At the a collision-limit estimate on r²SCAN-D4//PBE0-D3(BJ) level, the gas-phase reaction CoCp(C4H6) → Co(C4H6) + Cp (C4H6: butadiene) (remark: not checked against measurements; a ground state's spin is unsure) shows a log10 of an upper bound on the high-pressure rate constant in s⁻¹ (200 °C) of -24.5, a log10 of an upper bound on the high-pressure rate constant in s⁻¹ (300 °C) of -16.5 and a log10 of an upper bound on the high-pressure rate constant in s⁻¹ (400 °C) of -10.9.
According to a collision-limit estimate on ωB97M(2)//PBE0-D3(BJ), the gas-phase reaction CoCl2 → CoCl + Cl (remark: not checked against measurements) has a log10 of an upper bound on the high-pressure rate constant in s⁻¹ (200 °C) of -28.2, a log10 of an upper bound on the high-pressure rate constant in s⁻¹ (300 °C) of -20.4 and a log10 of an upper bound on the high-pressure rate constant in s⁻¹ (400 °C) of -15.0.
At the a collision-limit estimate on PBE0-D3(BJ) level, the gas-phase reaction HfBr(NMe2)3 → HfBr(NMe2)2 + NMe2 (remark: not checked against measurements) shows a log10 of an upper bound on the high-pressure rate constant in s⁻¹ (200 °C) of -22.1, a log10 of an upper bound on the high-pressure rate constant in s⁻¹ (300 °C) of -14.7 and a log10 of an upper bound on the high-pressure rate constant in s⁻¹ (400 °C) of -9.5.
According to a collision-limit estimate on ωB97M-V//PBE0-D3(BJ), the gas-phase reaction CuCl(CNMe) → CuCl + CNMe (CNMe: methyl isocyanide) (remark: not checked against measurements; unsure, as CCSD(T) disagrees) has a log10 of an upper bound on the high-pressure rate constant in s⁻¹ (200 °C) of -4.5, a log10 of an upper bound on the high-pressure rate constant in s⁻¹ (300 °C) of -0.6 and a log10 of an upper bound on the high-pressure rate constant in s⁻¹ (400 °C) of 2.1.
At the a collision-limit estimate on r²SCAN-D4//PBE0-D3(BJ) level, the gas-phase reaction IrF4 → IrF3 + F (remark: not checked against measurements) shows a log10 of an upper bound on the high-pressure rate constant in s⁻¹ (200 °C) of -28.8, a log10 of an upper bound on the high-pressure rate constant in s⁻¹ (300 °C) of -20.7 and a log10 of an upper bound on the high-pressure rate constant in s⁻¹ (400 °C) of -15.0.
At the a collision-limit estimate on ωB97M-V//PBE0-D3(BJ) level, the gas-phase reaction MnCl(CO)5 → Mn(CO)5 + Cl (remark: not checked against measurements) shows a log10 of an upper bound on the high-pressure rate constant in s⁻¹ (200 °C) of -19.1, a log10 of an upper bound on the high-pressure rate constant in s⁻¹ (300 °C) of -12.8 and a log10 of an upper bound on the high-pressure rate constant in s⁻¹ (400 °C) of -8.3.
At the a collision-limit estimate on CCSD(T)//PBE0-D3(BJ) level, the gas-phase reaction SiF4(NH3) → SiF4 + NH3 (remark: not checked against measurements; at the collision or kT/h limit) shows a log10 of an upper bound on the high-pressure rate constant in s⁻¹ (200 °C) of 13.0.
According to a collision-limit estimate on ωB97M(2)//PBE0-D3(BJ), the gas-phase reaction Fe(CO)4(NMe3) → Fe(CO)4 + NMe3 (remark: not checked against measurements; far from the other functionals; a ground state's spin is unsure) has a log10 of an upper bound on the high-pressure rate constant in s⁻¹ (200 °C) of -1.4, a log10 of an upper bound on the high-pressure rate constant in s⁻¹ (300 °C) of 2.4 and a log10 of an upper bound on the high-pressure rate constant in s⁻¹ (400 °C) of 5.1.
According to a collision-limit estimate on r²SCAN-D4//PBE0-D3(BJ), the gas-phase reaction [PbF2]2 → 2 PbF2 (remark: not checked against measurements) has a log10 of an upper bound on the high-pressure rate constant in s⁻¹ (200 °C) of -1.5, a log10 of an upper bound on the high-pressure rate constant in s⁻¹ (300 °C) of 1.9 and a log10 of an upper bound on the high-pressure rate constant in s⁻¹ (400 °C) of 4.3.
At the a collision-limit estimate on ωB97M-V//PBE0-D3(BJ) level, the gas-phase reaction [Zn(NEt2)2]2 → 2 Zn(NEt2)2 (remark: not checked against measurements) shows a log10 of an upper bound on the high-pressure rate constant in s⁻¹ (200 °C) of 4.7, a log10 of an upper bound on the high-pressure rate constant in s⁻¹ (300 °C) of 7.4 and a log10 of an upper bound on the high-pressure rate constant in s⁻¹ (400 °C) of 9.2.
According to a collision-limit estimate on PBE0-D3(BJ), the gas-phase reaction SMe → S + Me (remark: not checked against measurements) has a log10 of an upper bound on the high-pressure rate constant in s⁻¹ (200 °C) of -18.2, a log10 of an upper bound on the high-pressure rate constant in s⁻¹ (300 °C) of -12.1 and a log10 of an upper bound on the high-pressure rate constant in s⁻¹ (400 °C) of -7.9.
At the a collision-limit estimate on ωB97M(2)//PBE0-D3(BJ) level, the gas-phase reaction TaCl4(Me-amd) → TaCl4 + Me-amd (Me-amd: N,N'-dimethylacetamidinato) (remark: not checked against measurements) shows a log10 of an upper bound on the high-pressure rate constant in s⁻¹ (200 °C) of -24.5, a log10 of an upper bound on the high-pressure rate constant in s⁻¹ (300 °C) of -16.8 and a log10 of an upper bound on the high-pressure rate constant in s⁻¹ (400 °C) of -11.4.
At the a collision-limit estimate on ωB97M(2)//PBE0-D3(BJ) level, the gas-phase reaction GaI3 → GaI2 + I (remark: not checked against measurements) shows a log10 of an upper bound on the high-pressure rate constant in s⁻¹ (200 °C) of -12.8, a log10 of an upper bound on the high-pressure rate constant in s⁻¹ (300 °C) of -7.6 and a log10 of an upper bound on the high-pressure rate constant in s⁻¹ (400 °C) of -3.9.
At the a collision-limit estimate on PBE0-D3(BJ) level, the gas-phase reaction Rh(Me-amd)(C2H4)2 → Rh(C2H4)2 + Me-amd (Me-amd: N,N'-dimethylacetamidinato) (remark: not checked against measurements) shows a log10 of an upper bound on the high-pressure rate constant in s⁻¹ (200 °C) of -13.7, a log10 of an upper bound on the high-pressure rate constant in s⁻¹ (300 °C) of -7.9 and a log10 of an upper bound on the high-pressure rate constant in s⁻¹ (400 °C) of -3.8.
At the a collision-limit estimate on CCSD(T)//PBE0-D3(BJ) level, the gas-phase reaction W(CO)5(py) → W(CO)5 + pyridine (py: pyridine) (remark: not checked against measurements) shows a log10 of an upper bound on the high-pressure rate constant in s⁻¹ (200 °C) of 0.8, a log10 of an upper bound on the high-pressure rate constant in s⁻¹ (300 °C) of 4.0 and a log10 of an upper bound on the high-pressure rate constant in s⁻¹ (400 °C) of 6.2.
At the a collision-limit estimate on ωB97M-V//PBE0-D3(BJ) level, the gas-phase reaction Rh(allyl)(cod) → Rh(allyl) + cod (cod: 1,5-cyclooctadiene) (remark: not checked against measurements) shows a log10 of an upper bound on the high-pressure rate constant in s⁻¹ (200 °C) of -10.4, a log10 of an upper bound on the high-pressure rate constant in s⁻¹ (300 °C) of -5.1 and a log10 of an upper bound on the high-pressure rate constant in s⁻¹ (400 °C) of -1.4.